When the cleavage of the Si–Si bond in the Si cluster model Si(SiH3)2(OH)-SiH3 by aqueous F⁻ (6 further explicit waters, etchant at 1 mol/L, associative path) is calculated with ωB97M-V/SMD//B3LYP-D4 (remark: this method missed its lab check; no saddle was found, so a constrained structure stands in for it), the free energy of the second transition state (Si–Si bond breaking) with respect to the isolated reactants at 25 °C is 59.7 kJ/mol.
When hydrolysis of the Si–Sn bond in the SiGeSn cluster model SiF3-SnH3 by H2O in aqueous solution (3 further explicit waters, in pure water, associative path) is calculated with ωB97M-V/C-PCM//B3LYP-D4 (remark: this method missed its lab check; in ωB97M-V/SMD it lies below a neighboring minimum, so is no barrier from that side), the Gibbs energy ΔG of transition state 2 (transfer of hydrogen) relative to the infinitely separated reactants at 25 °C is 18.6 kJ/mol.